{"formula": "Co", "sg": "Fm-3m", "case": "Br trapped at a vacancy, ferromagnetic, Br next to 12 Co, including the vacancy's formation, Br taken from HBr with release of H2", "xc": "r²SCAN on rescaled RPBE geometries", "remark": "not checked against measurements; this functional tends to overestimate metals' moments", "solution energy (without zero-point energy) [eV]": 4.09, "solution energy (with zero-point energy from RPBE) [eV]": 4.08}